Compound	System	Functional	Remark	Result
reaction cyclo[C(CH3)(O)CHCHCHCH]* → (MeCp)* + O* on Ir(111)	-	harmonic transition-state theory on r²SCAN+rVV10//rev-vdW-DF2	the same calculation in rev-vdW-DF2 missed its lab check on barriers	log10 k<sub>f</sub>(200 °C) in s⁻¹ 3.5; log10 k<sub>f</sub>(300 °C) in s⁻¹ 5.2; log10 k<sub>f</sub>(400 °C) in s⁻¹ 6.4; base-10 logarithm of the per-site reverse rate constant in s⁻¹ at 300 °C and unit coverages 0.7
rutile TiO2 with 1 Al for Ti and 1 F for O in 8 formula units	lowest arrangement found, (101) film clamped to the lattice of RuO2, space group P1, the ideal rutile cell's axes, single domain at 0 K and fixed strain	r²SCAN+rVV10 with PBEsol's Born charges and ε∞	this method missed its lab check; for one orientation of the dopants; undoped rutile TiO2 comes out much too soft	mean static dielectric constant ε<sub>0</sub> 85.7; through-thickness static relative permittivity 94.8; static κ along the a axis 83.0; total (electronic + ionic) dielectric constant along b 70.5; static dielectric constant along c 104